DFT results

| Compound | Symmetry | System | experiment | Method | Result |
|---|---|---|---|---|---|
| ordered Mg3As1.5P0.5 | No. 166 | - | - | DFT-PBEsol | harmonic mean of the directional hole effective masses 0.477 m_0; G_Hill 34.58 GPa; E_Hill 85.48 GPa; highest Γ-point phonon frequency of the simulation cell 364.9 cm-1; Poisson's ratio (Hill) 0.236; longitudinal sound speed in the polycrystalline material 5.860 km s⁻¹ |
| Ga2AlAs3 | Imm2 | (010) surface, 6.0 Å film | - | HSE06@PBE | calculated band gap Eg 0.91 eV |
| Al(001) surface | - | thickness t = 22.1 Å | Al (Fm-3m): mean surface energy 1.14 J/m² (at 23-32% of melting temperature, possibly oxidized surface, void annealing) | DFT (LDA) | surface energy σ 1.16 J/m2 |
| Ti-Pt compound TiPt3 | - | (111) slab, ~9 Å thick, outermost Pt replaced by Pd | - | vdW-DF-cx | density of states N(E) averaged over approximately EF ± 0.2 eV 0.648 states/eV per atom |
| Pd-Ir compound PdIr | No. 166 | (10-11)-oriented surface, thickness t = 4.7 Å | - | DFT-PBE | electron work function 5.25 eV |
| ordered Mg0.75Zn0.25F2 | No. 12 | magnesium-site sodium (Na_Mg) (site 2 of 2), 8.33% Na-doped | - | DFT-PBEsol | net spin magnetisation per cell 1 μB; maximum spin magnetic moment on a single atom 0.110 μB |
| rutile SnO2(100) surface | - | thickness t = 12.1 Å | SnO2 (P42/mnm): ionisation energy 7.9 eV (valence band maximum relative to vacuum) | HSE06@PBE | ionization energy 9.29 eV |
| ZnGeO3 ilmenite(11-20) surface | - | thickness t = 7.5 Å | - | rigid-ion Morse (force field) | surface energy σ 1.86 J/m2 |
| ordered AlP0.5As0.5(11-20) surface | No. 156 | thickness t = 11.9 Å | - | DFT-PBE | surface energy σ 0.70 J/m2 |
| tin platinum telluride SnPtTe4 | No. 10 | neutral carbon in an interstitial position (C_i), supercell size: 24 atoms | - | DFT-PBEsol | maximum host-atom displacement 1.118 Å |
| MoSSe | No. 164 | two-dimensional (2D) nanosheet, 2-layer | - | vdW-DF-cx | ionization energy 4.68 eV |
| Au(110) surface | - | thickness t = 17.2 Å | work function 5.2 eV (fcc, single crystal, (110) face) | DFT-PBE | electron work function 5.05 eV |